Computed values

At the r²SCAN level, Pd9Si2 in Pnma shows a bulk modulus K of 178 GPa.
At the r²SCAN level, Sr8Bi5I in I-4 shows a bulk modulus K of 29 GPa.
According to r²SCAN+rVV10, Li4Ba3Sn8 in C2/m has a bulk modulus K of 35 GPa.
According to r²SCAN+rVV10, Sc4SiS2 in Cmcm has a bulk modulus K of 97 GPa.
At the r²SCAN level, Ca3Al3N5 in P-1 shows a bulk modulus K of 123 GPa.
According to r²SCAN, Fe3Ni12Rh in P4/mmm has a bulk modulus K of 213 GPa.
According to r²SCAN+rVV10, CoThCl in R-3m has a bulk modulus K of 43 GPa.
According to r²SCAN+rVV10, BiSc4Te3 in I4/mmm has a bulk modulus K of 69 GPa.
According to r²SCAN, Au2Be in I4/mmm has a bulk modulus K of 152 GPa.
At the GGA-PBEsol level, Zr3GaC2 in P63/mmc shows a bulk modulus K of 156 GPa.
At the r²SCAN level, ZrZn in Pm-3m shows a bulk modulus K of 115 GPa.
At the r²SCAN level, CaBeO2 in I-42d shows a bulk modulus K of 137 GPa.